First-principles data

Li5ZnTl (space group R3m) / r2SCAN, from the Fermi surface / average plasma frequency 6.03 eV
Ba2 Bi2 Cs1 O7 (space group I4/mmm) / r2SCAN, from the Fermi surface / average plasma frequency 2.18 eV